Calculated properties

We ran r²SCAN on a Ga atom (bonded to 4 O; 3.97 Å from the defect) (the lower in coupling of 2 such) at interstitial H (charge -1; as H on metal; nearest metals Zn at 1.6 Å, In at 1.8 Å, Ga at 2.5 Å, Zn at 3.0 Å and In at 3.2 Å) in amorphous InGaZnO4 (cooled at 270 K/ps) (remark: such values missed their lab check; a learned potential made the glass; usually not the lowest form at this charge) and found that its quadrupole coupling C_Q of ⁷¹Ga is -16.9 MHz and its field-gradient asymmetry η is 0.61.